{"compound": "beta-trisilicon tetranitride", "system": "interstitial silver atom, charge +1, atom: Ag with 9 N at 2.39 to 2.82 Å and 5 Si at 2.75 to 3.08 Å, part of the defect", "method": "DFT-r2SCAN", "Bader charge of Ag (ground state) [e]": 0.53}